DFT results

We ran PBEsol on a lone Cu adatom on the Ni-alloyed Ru(0001) surface, with Ni in 25% of top-layer sites (remark: the same calculation in r2SCAN+rVV10 missed its lab check on metal adatoms; the added element's arrangement is assumed) and found that its adsorption energy from the free atom (negative if bound) is -3.541 eV.

When a single Co adatom on 1.5% biaxially tensile-strained Cu(100) is calculated with r2SCAN+rVV10 (remark: this method missed its lab check on metal adatoms), the adsorption energy from the free atom (negative if bound) is -3.456 eV.